DFT (PBEsol) run on Fe₂Rh₅Pd [I4/mmm, No. 139] finished: E_form = -0.01 eV/atom
r2SCAN meta-GGA run on HfZrW2Si4 [Pmmm] finished: E_form = -0.10 eV/atom
r2SCAN meta-GGA run on Ba₂SnBi₂ [Cmc2₁, No. 36] finished: E_form = -0.87 eV/atom
HSE06 hybrid DFT run on Co5PtCu [I4mm] (remark: doubtful: it includes the strain energy of another functional's geometry) finished: E_form = -0.10 eV/atom
PET-MAD-S 1.6 (machine-learned potential) run on PdHBr₆ [C2/m, No. 12] (remark: doubtful: it includes the strain energy of another functional's geometry) finished: E_form = -0.27 eV/atom
DFT-LDA run on ZrAg₆Al [P4/mmm, No. 123] (remark: doubtful: it includes the strain energy of another functional's geometry) finished: E_form = -0.03 eV/atom
DFT-LDA run on C4H4BI3N2 [P-1] (remark: doubtful: it includes the strain energy of another functional's geometry) finished: E_form = -0.25 eV/atom
SevenNet-0 (machine-learned potential) run on PdTa₂O₆ [P-42₁m, No. 113] finished: E_form = -2.25 eV/atom
DFT (PBEsol) run on SrAgO₂ [Cmmm, No. 65] finished: E_form = -1.52 eV/atom
BEEF-vdW run on Au5NiAs [P4/mmm] finished: E_form = 0.16 eV/atom
DFT-LDA run on Pt7Li3 [C2/m] (remark: doubtful: it includes the strain energy of another functional's geometry) finished: E_form = -0.41 eV/atom
SCAN+rVV10 run on P3Cl14Br [I4/m] (remark: doubtful: it includes the strain energy of another functional's geometry) finished: E_form = -0.79 eV/atom
HSE06 hybrid DFT run on AgAlGeS4 [I-4] (remark: doubtful: it includes the strain energy of another functional's geometry) finished: E_form = -0.65 eV/atom
PET-OMat-S (machine-learned potential) run on Hf₈FeCoZn₂ [I4/mmm, No. 139] finished: E_form = -0.20 eV/atom
HSE06 hybrid DFT run on Gd₃Si₇ [Cmmm, No. 65] finished: E_form = -0.35 eV/atom
vdW-DF-cx run on wolframite-type gallium orthotantalate (remark: doubtful: it includes the strain energy of another functional's geometry) finished: E_form = -2.59 eV/atom